According to r2SCAN, neutral H at an interstitial site in ordered InP0.75Sb0.25 (space group P-43m) (32-site supercell, all Δμ = 0 relative to the elemental phases) has a defect formation energy of 1.45 eV.